Computed values

DD-r²SCAN predicts that a defect pair of a zinc substitutional on aluminum and an interstitial copper atom in corundum (Al2O3) (most stable configuration of each charge state) (remark: the supercell may bias an open shell's anisotropy; not checked against measurements) has a formation energy shift per percent of tensile biaxial (001) strain, q = +1, at EF = EV of -143 meV/%, a lowest slope of formation energy vs. tensile strain among defect orientations, uniaxial stress along [100], charge +1, Fermi level at the valence band maximum of -65 meV/% and a max ∂E_form/∂ε for [100] uniaxial stress, tension positive, maximum taken over orientations, charge state q = +1, εF = VBM of -24 meV/%.